First-principles data

zinc-blende AlP in F-43m, As on P's site, with the pure elements as reservoirs; HSE06 (remark: not checked against measurements); ΔH_f (E_F = E_VBM + E_g/2) 0.29 eV; defect charge state q (E_F at midgap) 0.00 e; formation energy E_f of the defect with charge 0 for a Fermi level at the top of the valence band 0.29 eV
4H-carborundum, Mn dopant on a Si site, 2a site, 4-fold coordinated by C, average neighbour distance 1.88 Å, with elemental reservoirs; HSE06 (remark: a hybrid suits this metal reservoir poorly; not checked against measurements); ΔH_f (E_F = E_VBM + E_g/2) 3.12 eV; defect charge state q (E_F at midgap) -1 e; formation energy E_f of the defect with charge +1 for a Fermi level at the top of the valence band 2.14 eV; formation energy E_f of the defect with charge 0 for a Fermi level at the top of the valence band 3.19 eV; formation energy E_f of the defect with charge -1 for a Fermi level at the top of the valence band 4.69 eV; formation energy E_f of the defect with charge -2 for a Fermi level at the top of the valence band 6.79 eV
α-stannous oxide, Ag interstitial, chemical potentials referenced to the elemental phases; rev-vdW-DF2 with HSE06 band edges (remark: an unsure finite-size correction; a lower state may be missing; not checked against measurements); ΔH_f (E_F = E_VBM + E_g/2) 2.56 eV; defect charge state q (E_F at midgap) 1 e
Si2ON2 in Cmc21, interstitial Mg, with the pure elements as reservoirs; r²SCAN with HSE06 band edges (remark: a lower state may be missing; an unsure finite-size correction; not checked against measurements); ΔH_f (E_F = E_VBM + E_g/2) 1.14 eV; defect charge state q (E_F at midgap) 2 e
low quartz (silicon dioxide), Nb dopant on a Si site, chemical potentials referenced to the elemental phases; HSE06 (remark: a hybrid suits this metal reservoir poorly; not checked against measurements); ΔH_f (E_F = E_VBM + E_g/2) 1.84 eV; defect charge state q (E_F at midgap) 1 e; formation energy E_f of the defect with charge +1 for a Fermi level at the top of the valence band -2.07 eV; formation energy E_f of the defect with charge 0 for a Fermi level at the top of the valence band 2.64 eV; formation energy E_f of the defect with charge -2 for a Fermi level at the top of the valence band 16.31 eV
monoclinic indium aluminum nitride (InAl7N8) in No. 8, Bi dopant on an Al site, ordered alloy, Wyckoff position 2a, coordinated by 4 N at an average distance of 1.91 Å, chemical potentials referenced to the elemental phases; rev-vdW-DF2 with HSE06 band edges (remark: not checked against measurements); ΔH_f (E_F = E_VBM + E_g/2) 6.58 eV; defect charge state q (E_F at midgap) 0.00 e
cubic perovskite strontium titanium oxide, B interstitial, chemical potentials referenced to the elemental phases; r²SCAN with HSE06 band edges (remark: a lower state may be missing; not checked against measurements); ΔH_f (E_F = E_VBM + E_g/2) -3.00 eV; defect charge state q (E_F at midgap) 3 e
triclinic hafnium zirconate (HfZrO4) in No. 2, Ga dopant on a Hf site, ordered alloy, elemental reference states for all atomic chemical potentials; HSE06 (remark: a hybrid suits this metal reservoir poorly; not checked against measurements); ΔH_f (E_F = E_VBM + E_g/2) 6.45 eV; defect charge state q (E_F at midgap) -1 e; formation energy E_f of the defect with charge -1 for a Fermi level at the top of the valence band 9.18 eV
aluminium arsenide (AlAs), Ta dopant on an Al site, chemical potentials referenced to the elemental phases; r²SCAN with HSE06 band edges (remark: not checked against measurements); ΔH_f (E_F = E_VBM + E_g/2) 2.75 eV; defect charge state q (E_F at midgap) 1 e
aluminium nitride (AlN), Fe dopant on an Al site, chemical potentials referenced to the elemental phases; HSE06 (remark: a hybrid suits this metal reservoir poorly; not checked against measurements); ΔH_f (E_F = E_VBM + E_g/2) 3.02 eV; defect charge state q (E_F at midgap) 0.00 e; formation energy E_f of the defect with charge +1 for a Fermi level at the top of the valence band 2.60 eV; formation energy E_f of the defect with charge 0 for a Fermi level at the top of the valence band 3.02 eV; formation energy E_f of the defect with charge -1 for a Fermi level at the top of the valence band 6.36 eV
monoclinic scandium aluminum nitride (ScAl7N8) in No. 8, Co dopant on a Sc site, ordered alloy, elemental reference states for all atomic chemical potentials; rev-vdW-DF2 with HSE06 band edges (remark: not checked against measurements); ΔH_f (E_F = E_VBM + E_g/2) 4.80 eV; defect charge state q (E_F at midgap) 0.00 e
alpha-germanium monotelluride, Au interstitial, chemical potentials referenced to the elemental phases; HSE06 (remark: a lower state may be missing; not checked against measurements); ΔH_f (E_F = E_VBM + E_g/2) 1.39 eV; defect charge state q (E_F at midgap) 1 e; formation energy E_f of the defect with charge +1 for a Fermi level at the top of the valence band 1.02 eV